First-principles data

PBEsol predicts that the (100) surface plane of tetragonal GdTe₂ (P4/nmm) (6.6 Å thick layer) has a work function Φ of 4.34 eV.

HSE12 gives the (100) surface plane of orthorhombic BiPd₃ (Pmma) (21.1 Å thick layer) an electronic density of states near the Fermi level (within about 0.2 eV) of 0.318 states/eV per atom.

HSE06 gives tetragonal MnSr₂O₃Cl (P4/nmm) a net magnetic moment μ of 0.57 Bohr magnetons per atom.

r2SCAN+D3(BJ) predicts that the (010) surface plane of orthorhombic BiSeI (Pnma) (8.5 Å thick layer) has an IP of 6.13 eV. Experimentally, BiSeI (Pnma) has an ionisation energy of 6.3 eV (approximate, BiOI contamination on sample surface).

HSE06 gives a neutral interstitial B atom (Bᵢ) in trigonal Al₈Cu₂MoW (P312) (36-atom host supercell) an electronic density of states near the Fermi level (within about 0.4 eV) of 0.369 states/eV per atom.

LDA predicts that a neutral As-on-P antisite (As_P) in tetragonal Ga₄P₂AsSb (P-4m2) (supercell size: 32 atoms, reference: pure elements) (remark: doubtful: it includes the strain energy of another functional's geometry) has an energy of formation of 0.04 eV.

LDA predicts that cubic Cu₃TiS₄ (P-43m) has an electronic density of states near the Fermi level (within about 0.4 eV) of 0.711 states/eV per atom.

DD-r2SCANH gives triclinic MnAg₃P₂O₈ (P-1) a theoretical largest gap near EF of 3.349 eV, a theoretical energy gap between occupied and unoccupied states of 3.349 eV and a maximum atom-resolved spin moment of 3.521 μ_B.

HSE06 predicts that monoclinic AuAgRb₂Cs₂P₂ (C2) has a V/N of 33.8 Å3/atom.

PBEsol predicts that the (100) surface plane of monoclinic Ag₅Pd₂La₄ (P2/m) (14.8 Å thick layer) has a work function Φ of 3.65 eV.

PBEsol gives the (001) surface of HfTi4C2N3 (C2/m) (4.8 Å film) a work function Φ of 4.00 eV.

HSE06 predicts that a sheet of SrPb2O2Cl2 (C2/m) (1 layer) has a theoretical electronic band gap of 4.10 eV.

HSE06 predicts that the (100) surface of La5Se4S (I4/mmm) (8.5 Å film) (remark: doubtful) has an electronic density of states near the Fermi level (within about 0.2 eV) of 0.517 states/eV per atom.

SevenNet-0 (machine-learned potential) predicts that a neutral interstitial C atom (Cᵢ) in tetragonal Fe₃CrTa₄ (P4/mmm) (supercell size: 32 atoms, reference: pure elements) has an energy of formation of -0.35 eV.

HSE06 predicts that the (101) surface plane of tetragonal Al₄PtGe (P4/mmm) (13.8 Å thick layer) has an electronic density of states near the Fermi level (within about 0.2 eV) of 0.133 states/eV per atom.

MACE-MPA-0 (machine-learned potential) gives the (100) surface plane of tetragonal PdCo₃ (I4/mmm) (7.2 Å thick layer) a surface energy of 2.05 J/m².

r²SCAN predicts that a neutral Sn interstitial in Sr2PdNi3Sn4 (P-4m2) (30-atom cell) has an electronic density of states near the Fermi level (within about 0.4 eV) of 0.511 states/eV per atom.

MACE-MPA-0 (machine-learned potential) gives ScCoGe (P-62m) (remark: without LO-TO splitting) a highest-frequency Γ mode without LO–TO splitting of 286 cm-1.

PBEsol gives the (001) surface plane of orthorhombic Au₂RhNb₂ (Immm) (14.3 Å thick layer) an electronic density of states near the Fermi level (within about 0.2 eV) of 0.963 states/eV per atom.

PBEsol gives the (10-10) surface plane of rhombohedral Al₄NiRh₂Ir (R-3m) (3.6 Å thick layer) a theoretical electronic band gap of 0.00 eV.

r2SCAN+SOC gives Te substituting for I (3-fold site) in Rb2NbBr2I4 (C2/m) (1 in 16) an electronic density of states near the Fermi level (within about 0.4 eV) of 0.615 states/eV per atom.

BEEF-vdW gives the (010) surface of Ba3MoO6 (C2/m) (12.1 Å film) (remark: doubtful: it includes the strain energy of another functional's geometry) a surface energy of 0.58 J/m².

PBEsol predicts that the (110) surface plane of tetragonal Ag₂MgBa₃ (P4/mmm) (8.6 Å thick layer) has a work function Φ of 2.53 eV.

MACE-MPA-0 (machine-learned potential) gives Co substituting for Pd (site 1 of 5) in NbPd14Zn (P4/mmm) (1 in 28) a ΔE_sub of 0.19 eV.

r²SCAN predicts that TiV2Mn (Immm) (remark: without LO-TO splitting) has a highest-frequency Γ mode without LO–TO splitting of 303 cm-1.

SevenNet-l3i5 (machine-learned potential) gives a Bi substitutional on Te (Bi_Te) (site 1 of 2) in triclinic Pt₄S₃Se₃Te₂ (P1) (on 1 of 4 sublattice sites) (remark: doubtful: it includes the strain energy of another functional's geometry) a ΔE_sub of 0.21 eV.

r²SCAN gives a neutral interstitial C atom (Cᵢ) in hexagonal Al₂Pd₃Y (P6₃/mmc) (36-atom host supercell) a largest displacement of a host atom of 0.284 Å.

GAM gives monoclinic TaZrHf₂S₈ (P2/m) an electronic density of states near the Fermi level (within about 0.4 eV) of 0.294 states/eV per atom.

r²SCAN predicts that a vanadium substitutional on Ta (site 3 of 3) in trigonal Mo₄Ta₅ (P-3m1) (on 1 of 20 sublattice sites) has a ΔE_sub of 0.20 eV.

r²SCAN predicts that a Si substitutional on Ga (Si_Ga) (site 1 of 2) in rhombohedral ordered In₀.₅Ga₀.₅As (R3) (12.5% Si doping) has a theoretical energy gap between occupied and unoccupied states of 0.000 eV.

PBEsol gives a neutral Ti-on-Hf antisite (Ti_Hf) (site 2 of 3) in trigonal TiHf₅C₂N₄ (P-3m1) (36-atom host supercell) an electronic density of states near the Fermi level (within about 0.4 eV) of 0.278 states/eV per atom.

TASK gives monoclinic Sn₂BaRb₂Se₄ (C2/m) (remark: doubtful) a hole effective mass (harmonic mean over directions) of 0.913 m_e.